[PET-OMat-S (machine-learned potential)] Cr2W (space group P6_3/mmc): G_VRH = 56.16 GPa, aggregate Young's modulus Y (VRH) = 156.3 GPa, elastic constant C11 = 334.2 GPa, elastic constant C12 = 202.4 GPa, elastic constant C13 = 186.7 GPa, elastic constant C33 = 339.1 GPa
[MACE-MPA-0 (machine-learned potential)] BaCuO2 (space group P3_121): G_VRH = 31.75 GPa, aggregate Young's modulus Y (VRH) = 83.49 GPa, elastic constant C11 = 114.6 GPa, elastic constant C12 = 53.36 GPa, elastic constant C13 = 54.81 GPa, elastic constant C33 = 120.9 GPa
[SevenNet-0 (machine-learned potential)] wolframite InNbO4: G_VRH = 51.55 GPa, aggregate Young's modulus Y (VRH) = 139.0 GPa, isotropic Poisson ratio (VRH) = 0.349, longitudinal wave velocity of the polycrystalline aggregate = 6.104 km s⁻¹, transverse elastic wave velocity in the polycrystal = 2.943 km s⁻¹, Debye temperature ΘD from the average sound velocity = 422.9 K
[vdW-DF-cx] AgAlLiScSe4 (space group I-4): G_VRH = 8.93 GPa, aggregate Young's modulus Y (VRH) = 25.03 GPa, elastic constant C11 = 50.44 GPa, elastic constant C12 = 40.70 GPa, elastic constant C13 = 37.54 GPa, elastic constant C33 = 47.21 GPa